Calculated properties

crystal & symmetry & system & method & remark & photoluminescence peak energy for radiative recombination of a valence-band hole with the defect in charge state +1 [eV] \\
\hline
ordered Hf$_{0.5}$Zr$_{0.5}$O$_{2}$ & #4 & point defect Mg$_{\mathrm{i}}$, chemically ordered alloy & r2SCAN with HSE06 band edges + a polaron self-interaction correction & a lower state may be missing; a charge may not be stable; such peaks were too low in GaN & 3.50 \\